| Compound | Space group | Method | Result |
|---|---|---|---|
| C11H13Cl2N3OPt | P-1 | r2SCAN+rVV10 | electron density of states mass 5.7 m_e; effective density of conduction states at 300 K 3.4e+20 per cm³; distance to the next conduction band 0.09 eV; hole mass 28 m_e; hole density of states mass 13 m_e; effective density of valence states at 300 K 1.1e+21 per cm³ |
| strontium copper neptunium oxide (Sr2CuNpO6) | C2/m, no. 12 | DFT-r2SCAN | electron density of states mass 7.3 m_e; effective density of conduction states at 300 K 4.9e+20 per cm³; distance to the next conduction band of its spin 0.68 eV; hole mass 2.3 m_e; hole density of states mass 3.4 m_e; effective density of valence states at 300 K 1.6e+20 per cm³ |
| cesium scandium tin fluoride (CsScSn2F8) | P-1, no. 2 | DFT-r2SCAN | electron density of states mass 0.92 m_e; effective density of conduction states at 300 K 2.2e+19 per cm³; distance to the next conduction band 1.16 eV; hole mass 1.8 m_e; hole density of states mass 2.0 m_e; effective density of valence states at 300 K 7.3e+19 per cm³ |
| iridium sulfide (IrS2) | Pnma, no. 62 | DFT-r2SCAN | electron density of states mass 1.9 m_e; effective density of conduction states at 300 K 6.5e+19 per cm³; distance to the next conduction band 0.00 eV; hole mass 1.3 m_e; hole density of states mass 3.2 m_e; effective density of valence states at 300 K 1.4e+20 per cm³ |
| lithium iron platinum oxide (LiFePtO4) | Imma, no. 74 | r2SCAN+U | electron density of states mass 4.0 m_e; effective density of conduction states at 300 K 2e+20 per cm³; distance to the next conduction band of its spin 0.00 eV; hole mass 1.8 m_e; hole density of states mass 2.6 m_e; effective density of valence states at 300 K 1.1e+20 per cm³ |
| lead gallium chloride (Pb3GaCl7) | C2/m, no. 12 | r2SCAN+rVV10 | electron density of states mass 1.4 m_e; effective density of conduction states at 300 K 4.2e+19 per cm³; distance to the next conduction band 0.27 eV; hole mass 1.6 m_e; hole density of states mass 3.0 m_e; effective density of valence states at 300 K 1.3e+20 per cm³ |
| potassium copper palladium selenide (KCuPdSe5) | P21/m, no. 11 | DFT-r2SCAN | electron density of states mass 2.5 m_e; effective density of conduction states at 300 K 9.6e+19 per cm³; distance to the next conduction band 0.17 eV; hole mass 1.4 m_e; hole density of states mass 2.6 m_e; effective density of valence states at 300 K 1e+20 per cm³ |
| strontium yttrium palladium oxide (SrY2PdO6) | P21/c, no. 14 | DFT-r2SCAN | electron density of states mass 5.6 m_e; effective density of conduction states at 300 K 3.3e+20 per cm³; distance to the next conduction band 0.00 eV; hole mass 3.2 m_e; hole density of states mass 3.3 m_e; effective density of valence states at 300 K 1.5e+20 per cm³ |
| BaH2SiP4O14 | P-1, no. 2 | DFT-r2SCAN | electron density of states mass 0.55 m_e; effective density of conduction states at 300 K 1e+19 per cm³; distance to the next conduction band 1.37 eV; hole mass 7.9 m_e; hole density of states mass 12 m_e; effective density of valence states at 300 K 1e+21 per cm³ |
| rubidium thallium gold selenide (RbTlAu2Se2) | Amm2, no. 38 | r2SCAN+rVV10 | electron density of states mass 1.4 m_e; effective density of conduction states at 300 K 4e+19 per cm³; distance to the next conduction band 1.30 eV; hole mass 0.96 m_e; hole density of states mass 2.2 m_e; effective density of valence states at 300 K 8.2e+19 per cm³ |
| K3ScNb2O8 | P-3m1 | DFT-r2SCAN | electron density of states mass 2.0 m_e; effective density of conduction states at 300 K 6.9e+19 per cm³; distance to the next conduction band 0.00 eV; hole mass 3.3 m_e; hole density of states mass 8.0 m_e; effective density of valence states at 300 K 5.6e+20 per cm³ |
| Mn7SbO8(AsO4) | Imma, no. 74 | r2SCAN+U | electron density of states mass 0.28 m_e; effective density of conduction states at 300 K 3.6e+18 per cm³; distance to the next conduction band of its spin 1.63 eV; distance to the conduction bottom of the other spin 0.04 eV; hole mass 11 m_e; hole density of states mass 7.4 m_e |